First-principles data

Calculations on MgRh₃Ca₂ [R3̄m, No. 166] with hybrid DFT (HSE06) yield a volume of 18.5 Å³ per atom.
With DFT (PBEsol), we obtain for Ti6CoSe2 [P-62m] a heat of formation of -0.75 eV/atom.
Calculations on AlSr₂O₃H [I4mm, No. 107] (P = 6 GPa) with HSE06+BSE yield a binding energy of the first direct exciton of 0.620 eV, an EX (lowest bright state) of 5.383 eV and a refractive index at λ = 589 nm from the Bethe–Salpeter equation of 2.029.
With HSE06+BSE, we obtain for cubic CaF₂ (shear strain of +3.38% between the [001] and [110] directions) a binding energy of the first direct exciton of 1.317 eV, an EX (lowest bright state) of 8.366 eV and a refractive index at λ = 589 nm from the Bethe–Salpeter equation of 1.573. As measured, unstrained CaF2 (Fm-3m) has an exciton binding energy of 1 eV (single crystal, from exciton peak to conduction band bottom, spectra accuracy about 0.6 eV, X-ray emission/quantum yield spectra). As measured, unstrained CaF2 (fluorspar, Fm-3m) has a refractive index of 1.434 (at 589 nm).
With PET-MAD-S 1.6 (machine-learned potential), we obtain for ZnCdMgO₃ [P3m1, No. 156] a polycrystalline shear modulus in the Voigt-Reuss-Hill approximation of 28.89 GPa, an E_Hill of 80.27 GPa, an elastic modulus C11 of 170.1 GPa, an elastic modulus C12 of 88.45 GPa, an elastic modulus C13 of 88.62 GPa and an elastic modulus C33 of 221.9 GPa.
With hybrid DFT (HSE06), we obtain for NbTa₄VC₆ [P3m1, No. 156] (remark: doubtful: it includes the strain energy of another functional's geometry) a heat of formation of -0.68 eV/atom.
With r2SCAN+D3(BJ)-ATM, we obtain for In₂GaPBi₂ [P3m1, No. 156] a volume of 31.5 Å³ per atom.
Calculations on Sc₄HgAs₄S [R3m, No. 160] with DFT (r2SCAN) yield a minimum optical phonon frequency ω_min at the Γ point (imaginary modes negative) of 10.44 1/cm.
Calculations on Pt₃ZrS₃Se₅ [Pm, No. 6] with r2SCAN+D3(BJ) yield a volume of 21.7 Å³ per atom.
With PET-OMat-S (machine-learned potential), we obtain for Hg₄SSeTe₂ [R3m, No. 160] (remark: without LO-TO splitting) a highest Γ-point phonon frequency of 219 1/cm.
With DFT (r2SCAN), we obtain for L12 CuPt₃ [Pm3̄m, No. 221] a density of states within about 0.2 eV of the Fermi energy of 0.839 states/eV per atom, a free-carrier plasma energy averaged over all directions of 6.621 eV, a bulk resistivity × MFP, directional mean of 6.857 10⁻¹⁶ Ω m² and an E − E(Cmmm) of 5.55 meV per atom.
With DFT (LDA), we obtain for ZnPbSSe [P6₃mc, No. 186] (remark: without LO-TO splitting) a highest Γ-point phonon frequency of 287 1/cm.
With HSE06+D3(BJ), we obtain for Sr₃BaTe₂Br₄ [Pm, No. 6] an incompressibility of 22 GPa.
Calculations on La2AgAu [R3m] with DFT (r2SCAN) yield a density of states within about 0.2 eV of the Fermi energy of 1.270 states/eV per atom, an average Fermi velocity of 1.924 10⁵ m/s, a free-carrier plasma energy averaged over all directions of 2.522 eV, a ħω_p,ab of 2.658 eV, an intraband plasma frequency ωp (E ∥ c) of 2.225 eV and a bulk resistivity × MFP, directional mean of 17.00 10⁻¹⁶ Ω m².
With DFT (PBEsol), we obtain for Ga₂Ag₃Ca [Cmmm, No. 65] (biaxially strained by +2% in the (001) plane) a density of states within about 0.2 eV of the Fermi energy of 0.364 states/eV per atom and a mean in-plane stress (negative in compression) of 2.459 GPa.
Calculations on Ge₂TiF₈ [C2/m, No. 12] with DFT (LDA) (remark: doubtful: it relaxed to a cell whose proportions differ from the given one's by over 8%) yield a heat of formation of -2.96 eV/atom.